DFT results

BaPt2As [#122] by r2SCAN => volume 27.6 Å³/atom
CsRb3I8 [#8] by PET-OMAD-S (machine-learned potential) => volume 50.6 Å³/atom
Ag4OSe [P4mm] by r2SCAN => volume 21.3 Å³/atom
ZrNbN2 [#123] by PBEsol (remark: without LO-TO splitting) => highest zone-center phonon 532 cm-1
AgAuCdSiS4 [#82] by PBEsol (remark: doubtful) => mean electronic relative permittivity 8.401, long-wavelength refractive index (mean over directions) 2.898
Ga2AlN3 [#156], under uniaxial strain of +3% in the [0001] direction by PET-MAD-S 1.6+D3(BJ) (machine-learned potential) => volume 11.2 Å³/atom
LaPt5Al2 [#139] by r2SCAN (remark: without LO-TO splitting) => highest zone-center phonon 341 cm-1
Mg3Cd2Se5 [#119], cell parameters taken from Mg3Hg2Se5 by SCAN => computed smallest direct gap 1.990 eV
MgCd3Ge2O8 [#166] by mBJ => computed band gap 3.14 eV
NbRh2Hg [#139], biaxially strained by +2% in the (001) plane, cell otherwise fixed by SevenNet-l3i5 (machine-learned potential) (remark: doubtful: it relaxed to a cell whose proportions differ from the given one's by over 8%) => lowest optical phonon at the zone centre (negative if imaginary) -97.65 cm⁻¹
In3Al2P4Sb [R3m], +3% biaxial strain in the (0001) plane by PBEsol => lowest optical phonon at the zone centre (negative if imaginary) 30.62 cm⁻¹
Na2YBiSe4 [#10] by B3PW91 => computed band gap 2.70 eV